{"formula": "YRe4Si2", "sg": "P42/mnm", "xc": "r²SCAN", "net magnetization [Bohr magnetons per atom]": 0.00}
{"formula": "ZrSeS/PtSeS heterobilayer", "xc": "r2SCAN+rVV10 with HSE06 band edges", "CBM of ZrSeS relative to PtSeS [eV]": -0.268}
{"formula": "rock-salt KF(100) on a tetragonal AlInP₂(001) [zincblende (100)] substrate", "xc": "r2SCAN+rVV10", "ideal work of separation [J m-2]": 0.466, "shortest nearest-neighbor distance across the interface [Å]": 2.26, "interface dipole barrier [eV]": -2.33}
{"formula": "cubic ZnSe(110) on an orthorhombic SrCO₃(001) substrate", "xc": "r2SCAN+rVV10", "ideal work of separation [J m-2]": 0.485, "shortest nearest-neighbor distance across the interface [Å]": 1.99, "interface dipole barrier [eV]": 1.83}
{"formula": "Cmce Ga(100) on Fm-3m Li2O(111)", "xc": "r2SCAN+rVV10 with HSE06 band edges", "remark": "this method failed a lab check: a barrier's change between two metals on one substrate", "electron barrier height [eV]": 3.92, "hole barrier height [eV]": 2.75}
{"formula": "interface of β-Ga₂O₃ with β-Al₀.₇₅In₀.₂₅GaO₃, strained to β-Ga₂O₃ (−201)", "xc": "a dielectric-dependent hybrid with spin–orbit coupling", "remark": "this method failed a lab check: barrier for holes", "VBM of β-Ga₂O₃ relative to β-Al₀.₇₅In₀.₂₅GaO₃ [eV]": -0.0667}
{"formula": "hexagonal NbSi₂(10-10) on a cubic SiGe(110) substrate", "xc": "r2SCAN+rVV10", "remark": "this method failed a lab check: work of separation", "ideal work of separation [J m-2]": 2.34}
{"formula": "cubic NaBr(100) on a monoclinic As₂Se₃(010) substrate", "xc": "r2SCAN+rVV10", "ideal work of separation [J m-2]": 0.252, "shortest nearest-neighbor distance across the interface [Å]": 3.12, "interface dipole barrier [eV]": -0.0918}
{"formula": "monoclinic NbV₂W₇", "sg": "P2/m, No. 10", "xc": "r²SCAN", "net magnetization [Bohr magnetons per atom]": 0.00}
{"formula": "rhombohedral RbHoO₂(10-11) on an orthorhombic Bi₂S₃(100) substrate", "xc": "r2SCAN+rVV10", "ideal work of separation [J m-2]": 0.570, "shortest nearest-neighbor distance across the interface [Å]": 2.11, "interface dipole barrier [eV]": -3.02}
{"formula": "tetragonal Ti₅Se₄(100) on an orthorhombic Zn₂SnO₄(010) [spinel (110)] substrate", "xc": "r2SCAN+rVV10", "remark": "this method failed a lab check: work of separation", "ideal work of separation [J m-2]": 1.97}
{"formula": "hexagonal WC", "xc": "r²SCAN", "ΔH_f [eV per atom]": -0.18, "lab value": "formation enthalpy = -41 kJ/mol (simple hexagonal metal sublattice, 298 K)"}
{"formula": "I4/m Ti5Se4(110) on Fm-3m CaO(100)", "xc": "r2SCAN+rVV10", "remark": "this method failed a lab check: work of separation", "ideal work of separation [J m-2]": 0.894}
{"formula": "cubic CaS(100) grown on tetragonal ZnGeAs₂(100)", "xc": "r2SCAN+rVV10 with HSE06 band edges", "VBM of CaS relative to ZnGeAs₂ [eV]": -1.89, "CBM of CaS relative to ZnGeAs₂ [eV]": 0.480}
{"formula": "fcc Cu(111) on a hexagonal Cr₂AlC(0001) substrate", "xc": "r2SCAN+rVV10", "ideal work of separation [J m-2]": 4.19, "shortest nearest-neighbor distance across the interface [Å]": 2.36, "work function difference (Cu minus Cr₂AlC) [eV]": 0.265}
{"formula": "P-3m1 PdTe2(0001) on F-43m BAs(110)", "xc": "r2SCAN+rVV10", "shortest nearest-neighbor distance across the interface [Å]": 2.32, "interface dipole barrier [eV]": -0.111}